{"formula": "NH4CuF3", "sg": "No. 33", "xc": "r2SCAN", "largest altermagnetic splitting between spin-up and spin-down bands [eV]": 0.02, "average altermagnetic spin splitting [eV]": 0.002, "altermagnetic (AM) stabilisation energy ΔE = min(E_non-AM) − min(EAM) [meV per magnetic atom]": 8.6}